First-principles data

ScW2 (space group Fd-3m), spin-orbit: if heavy
functional: the bands' velocities (r2SCAN, with PBEsol's spin-orbit correction)
plasma energy in r2SCAN, with any correction for spin-orbit coupling: 4.86 eV